Computed values

When the reaction Si-O-H* + InMe3 → Si-O-InMe2* + CH4 (next cycle's ligand exchange; following O-H* + SiCl4 → O-SiCl3* + HCl and then O-SiCl3* + H2O → O-SiCl2(OH)* + HCl and then O-SiCl2(OH)* + H2O → O-SiCl(OH)2* + HCl and then O-SiCl(OH)2* + H2O → O-Si(OH)3* + HCl; the grafted Si is bonded to one O of the surface) on hydroxylated α-cristobalite SiO2(101) (single silanols, 4.9 OH/nm²) (1.63 nm² cell) is calculated with HSE06-D3(BJ)//r2SCAN+rVV10 with a CCSD(T) cluster correction (remark: r2SCAN+rVV10 missed its lab check on barriers), the activation energy from the adsorbed state is 0.83 eV, the transition state energy ETS referenced to the non-interacting reactants is -0.11 eV, the Ea,rev (from adsorbed products) is 1.63 eV and the overall ΔE‡ including the desorption step (greatest rise from any state to any that follows it) is 0.83 eV.
When the reaction Al-N-H* + Si2Cl6 → Al-N-Si(SiCl3)Cl2* + HCl (next cycle's ligand exchange; following N-H* + AlMe3 → N-AlMe2* + CH4 and then N-AlMe2* + NH3 → N-AlMe(NH2)* + CH4 and then N-AlMe(NH2)* + NH3 → N-Al(NH2)2* + CH4; the grafted Al is bonded to one N and two NH2 of the surface; SiCl3 = trichlorosilyl) on β-Si3N4(0001) with 6.0 NH2 and 6.0 NH per nm² (1.50 nm² cell) is calculated with rev-vdW-DF2//r2SCAN+rVV10 (remark: r2SCAN+rVV10 missed its lab check on barriers; a higher saddle may lie on the way), the activation energy from the adsorbed state is 1.38 eV, the transition state energy ETS referenced to the non-interacting reactants is -0.28 eV and the Ea,rev (from adsorbed products) is 1.06 eV.